Within harmonic transition-state theory on r2SCAN+rVV10//rev-vdW-DF2, Ti(NH)Cl₄* + H* -> Ti(NH)Cl₃* + HCl* on N/Ti-terminated TiN (100) (remark: the same calculation in rev-vdW-DF2 missed its lab check on barriers; only an estimate, as no saddle converged; a reactant or product has no intact minimum) is found to have a log10 of the forward rate constant in site⁻¹ s⁻¹ at 200 °C and unit coverages of -5.3, a log10 of the forward rate constant in site⁻¹ s⁻¹ at 300 °C and unit coverages of -2.0 and a log10 of the forward rate constant in site⁻¹ s⁻¹ at 400 °C and unit coverages of 0.3.
Within harmonic transition-state theory on r2SCAN+rVV10//rev-vdW-DF2, the reaction Ru(cod)* + O* → Ru* + cyclo[CH(O)CH2CH2CHCHCH2CH2CH]* on Ru(0001) (cod: 1,5-cyclooctadiene) (remark: the same calculation in rev-vdW-DF2 missed its lab check on barriers; the saddle is only one stage's, and another may be higher; the barrier may be too low, as DFT didn't follow the whole path; DFT didn't follow the whole path) is found to have a log10 of the forward rate constant in site⁻¹ s⁻¹ at 200 °C and unit coverages of -16.5, a log10 of the forward rate constant in site⁻¹ s⁻¹ at 300 °C and unit coverages of -11.4, a log10 of the forward rate constant in site⁻¹ s⁻¹ at 400 °C and unit coverages of -7.9 and a base-10 logarithm of the per-site reverse rate constant in s⁻¹ at 300 °C and unit coverages of -3.1.
the reaction CH3C(CH2)CH2* + O* → CH3C(CH)CH2* + OH* on Mo(321) was studied in harmonic transition-state theory on rev-vdW-DF2 (remark: this method missed its lab check on barriers), where its log10 of the forward rate constant in site⁻¹ s⁻¹ at 200 °C and unit coverages equals 0.3, its log10 of the forward rate constant in site⁻¹ s⁻¹ at 300 °C and unit coverages equals 2.3, its log10 of the forward rate constant in site⁻¹ s⁻¹ at 400 °C and unit coverages equals 3.8 and its base-10 logarithm of the per-site reverse rate constant in s⁻¹ at 300 °C and unit coverages equals 6.4.
Within harmonic transition-state theory on optB88-vdW//rev-vdW-DF2, the reaction CH2C(O)CCO* + O* → CHC(O)CCO* + OH* on Ir(211) (remark: the same calculation in rev-vdW-DF2 missed its lab check on barriers) is found to have a log10 of the forward rate constant in site⁻¹ s⁻¹ at 200 °C and unit coverages of -5.8, a log10 of the forward rate constant in site⁻¹ s⁻¹ at 300 °C and unit coverages of -2.6, a log10 of the forward rate constant in site⁻¹ s⁻¹ at 400 °C and unit coverages of -0.3 and a base-10 logarithm of the per-site reverse rate constant in s⁻¹ at 300 °C and unit coverages of -1.4.
Cl atom transfer from adsorbed SiH₂Cl to the Si-terminated (112) surface of tetragonal MoSi₂, leaving SiH₂* was studied in harmonic transition-state theory on r2SCAN+rVV10//rev-vdW-DF2 (remark: the same calculation in rev-vdW-DF2 missed its lab check on barriers; the saddle is mainly another motion than the bond's breaking), where its log10 kf(200 °C) in s⁻¹ equals 3.8, its log10 kf(300 °C) in s⁻¹ equals 5.2, its log10 kf(400 °C) in s⁻¹ equals 6.2 and its base-10 logarithm of the per-site reverse rate constant in s⁻¹ at 300 °C and unit coverages equals 0.6.
Within harmonic transition-state theory on rev-vdW-DF2, the reaction Ni(PF3)4* → Ni(PF3)3* + PF3* on Ni/Si-terminated NiSi(111) precovered with 13.0 Si per nm² (1.54 nm² cell) (remark: this method missed its lab check on clean surfaces' barriers; the surface itself rearranges; the search may have missed a lower arrangement of the layer) is found to have a log10 kf(200 °C) in s⁻¹ of 5.0, a log10 kf(300 °C) in s⁻¹ of 6.4, a log10 kf(400 °C) in s⁻¹ of 7.3, a base-10 logarithm of the per-site reverse rate constant in s⁻¹ at 300 °C and unit coverages of 2.2 and a log10 of the reactive sticking probability at 300 °C of -6.8.
Within harmonic transition-state theory on r2SCAN+rVV10//rev-vdW-DF2, the reaction Si3H8* → SiH3SiH2SiH2* + H* on Si-terminated C54-TiSi2(111) precovered with 10.3 Cl per nm² (1.36 nm² cell) (remark: the same calculation in rev-vdW-DF2 missed its lab check on clean surfaces' barriers; the surface itself rearranges; the layer rearranges into a lower form than its reference; an adsorbed state may be short-lived; it may split as it lands; the layer has a lower arrangement that the search missed; counts from the reactant's rearranged layer; the top may be too high, as its layer is in a higher form than the reactant's; may include a further rebuilding of the surface) is found to have a log10 kf(200 °C) in s⁻¹ of -10.4, a log10 kf(300 °C) in s⁻¹ of -6.5 and a log10 kf(400 °C) in s⁻¹ of -3.7.
the splitting of surface-bound Mo(NH)(CO)₃ into surface-bound MoN(CO)₃ and one hydrogen adatom on the (001) face of beta-Mo₂N terminated by molybdenum and nitrogen was studied in harmonic transition-state theory on RPBE//rev-vdW-DF2, where its log10 kf(200 °C) in s⁻¹ equals -1.3, its log10 kf(300 °C) in s⁻¹ equals 1.3, its log10 kf(400 °C) in s⁻¹ equals 3.1 and its base-10 logarithm of the per-site reverse rate constant in s⁻¹ at 300 °C and unit coverages equals 2.9.